{"compound": "europium iron germanide EuFeGe₃", "space_group": "I4mm, tetragonal", "method": "r²SCAN", "transverse speed of sound in a polycrystal [km/s]": 2.263, "elastic Debye temperature [K]": 282.1}
{"compound": "ordered Ge₀.₅Si₀.₅C", "space_group": "P-6m2, hexagonal", "system": "+1.5% strain applied along the [1-100] axis", "method": "rev-vdW-DF2", "remark": "without LO-TO splitting", "highest zone-center phonon frequency [cm⁻¹]": 895}
{"compound": "Mg4SeTe3", "space_group": "I-42m", "system": "-0.8% biaxial strain in the (001) plane", "method": "r²SCAN", "lowest optical phonon at the zone centre (negative if imaginary) [cm⁻¹]": 62.07, "mean electronic relative permittivity": 4.830, "long-wavelength refractive index (mean over directions)": 2.198, "birefringence (extraordinary less ordinary index)": 0.008}
{"compound": "Ba2ReH7", "space_group": "Cm", "system": "+1.6% biaxial strain in the (001) plane", "method": "PBEsol", "remark": "without LO-TO splitting", "highest zone-center phonon frequency [cm⁻¹]": 1982}
{"compound": "gallium rhodium fluoride GaRhF₆", "space_group": "R-3, rhombohedral", "method": "PBEsol", "elastic constant C33 [GPa]": 118.2, "elastic constant C44 [GPa]": 66.13, "Poisson's ratio (Hill average)": 0.178, "longitudinal speed of sound in a polycrystal [km/s]": 4.487, "transverse speed of sound in a polycrystal [km/s]": 2.807, "elastic Debye temperature [K]": 405.5}
{"compound": "GaAlB₂N₄", "space_group": "R3m, rhombohedral", "system": "10 GPa", "method": "M11-L", "calculated smallest direct gap [eV]": 4.319}
{"compound": "InGa2P3", "space_group": "I-4m2", "system": "+2.4% biaxial strain in the (001) plane", "method": "PBEsol", "remark": "without LO-TO splitting", "highest zone-center phonon frequency [cm⁻¹]": 343}
{"compound": "nickel copper telluride NiCuTe", "space_group": "F-43m, cubic", "method": "RPA@r2SCAN", "formation energy [eV per atom]": -0.12}
{"compound": "IrCuAl₂ intermetallic", "space_group": "Cmme, orthorhombic", "method": "r2SCAN+D3(BJ)", "formation energy [eV per atom]": -0.73}
{"compound": "Sr2CAs2ClBr", "space_group": "Cm", "system": "-1% uniaxial strain along [010]", "method": "HSE06", "lattice constant a [Å]": 8.977, "lattice constant b [Å]": 5.400, "lattice constant c [Å]": 8.970, "density [g/cm³]": 3.602, "mean distance to the nearest neighbour [Å]": 2.443, "shortest distance from C to its first shell of neighbours [Å]": 1.748}
{"compound": "ordered In₀.₇₅Ga₀.₂₅P", "space_group": "P3m1, trigonal", "method": "PBEsol", "lowest optical phonon at the zone centre (negative if imaginary) [cm⁻¹]": 44.63}
{"compound": "Ba₂Zn₃ intermetallic", "space_group": "C2/m, monoclinic", "method": "PBEsol", "density of states within about 0.4 eV of the Fermi level [states/eV per atom]": 0.685}
{"compound": "AgAl₄ intermetallic", "space_group": "R-3m, rhombohedral", "method": "BEEF-vdW", "density of states within about 0.2 eV of the Fermi level [states/eV per atom]": 0.310, "Drude plasma energy (mean over directions) [eV]": 8.680, "Drude plasma energy (in the basal plane) [eV]": 8.757, "Drude plasma energy (along c) [eV]": 8.523, "resistivity times mean free path, ρλ (mean over directions) [10⁻¹⁶ Ω m²]": 8.457, "resistivity times mean free path, ρλ (in the basal plane) [10⁻¹⁶ Ω m²]": 8.455}
{"compound": "VMoIrCu intermetallic", "space_group": "Pmmm, orthorhombic", "method": "LDA", "density of states within about 0.2 eV of the Fermi level [states/eV per atom]": 0.668, "mean Fermi velocity [10⁵ m/s]": 4.303}
{"compound": "CsRbTlInO₄", "space_group": "P2/m, monoclinic", "method": "r²SCAN", "remark": "doubtful", "hole mass (harmonic mean over directions) [m_e]": 1.282}
{"compound": "copper cadmium titanium sulfide Cu₂CdTiS₄", "space_group": "I-42m, tetragonal", "system": "-0.5% strain applied along the [100] axis", "method": "r²SCAN", "lowest optical phonon at the zone centre (negative if imaginary) [cm⁻¹]": 61.84}